Simulation summary

PbMgO3 in R3c
functional: r²SCAN
averaged Pb self-IFC: 318 N/m
averaged Mg self-IFC: 160 N/m
averaged O self-IFC: 174 N/m

Pr₂O₂Se in #164
functional: r²SCAN
averaged Pr self-IFC: 192 N/m
averaged O self-IFC: 137 N/m
averaged Se self-IFC: 100 N/m

Nd₂NiMnO₆ double perovskite
functional: r²SCAN+U
averaged Nd self-IFC: 203 N/m
averaged Ni self-IFC: 225 N/m
averaged Mn self-IFC: 461 N/m
averaged O self-IFC: 185 N/m

Ni₂Mo₃O₈ in #186
functional: r²SCAN+U
averaged Ni self-IFC: 187 N/m
averaged Mo self-IFC: 589 N/m
averaged O self-IFC: 247 N/m

ortho-II Ba₄Y₂Cu₆O₁₃
functional: r²SCAN
averaged Ba self-IFC: 98 N/m
averaged Y self-IFC: 167 N/m
averaged Cu self-IFC: 229 N/m
averaged O self-IFC: 139 N/m

Ga₂CrVO₆ in #146
functional: r²SCAN+U
averaged Ga self-IFC: 259 N/m
averaged Cr self-IFC: 376 N/m
averaged V self-IFC: 325 N/m
averaged O self-IFC: 231 N/m

Ta4Co2N in Fd-3m
functional: r²SCAN
averaged Ta self-IFC: 249 N/m
averaged Co self-IFC: 138 N/m
averaged N self-IFC: 257 N/m

TeO₂ in #43
functional: r²SCAN
averaged Te self-IFC: 402 N/m
averaged O self-IFC: 203 N/m

Ba₂BN₂F in #62
functional: r²SCAN
averaged Ba self-IFC: 92 N/m
averaged B self-IFC: 568 N/m
averaged N self-IFC: 313 N/m
averaged F self-IFC: 57 N/m

Ca3TeO6 in R-3
functional: r²SCAN
averaged Ca self-IFC: 152 N/m
averaged Te self-IFC: 742 N/m
averaged O self-IFC: 203 N/m

Fr2AgCmCl6 in Fm-3m
functional: r²SCAN+rVV10
averaged Fr self-IFC: 20 N/m
averaged Ag self-IFC: 41 N/m
average on-site force constant of Cm: 166 N/m
averaged Cl self-IFC: 51 N/m

Na₅AmO₆ in #12
functional: r²SCAN
averaged Na self-IFC: 68 N/m
averaged Am self-IFC: 834 N/m
averaged O self-IFC: 160 N/m

Mn₂GaCr₃S₈ in #166
functional: r²SCAN
averaged Mn self-IFC: 117 N/m
averaged Ga self-IFC: 110 N/m
averaged Cr self-IFC: 192 N/m
averaged S self-IFC: 144 N/m

tetragonal Mo₅Si₃
functional: r²SCAN
averaged Mo self-IFC: 225 N/m
averaged Si self-IFC: 204 N/m

Sc2Se3 in Fddd
functional: r²SCAN
averaged Sc self-IFC: 115 N/m
averaged Se self-IFC: 106 N/m

Ca3MnO4 in C2/m
functional: r²SCAN+U
averaged Ca self-IFC: 163 N/m
averaged Mn self-IFC: 92 N/m
averaged O self-IFC: 123 N/m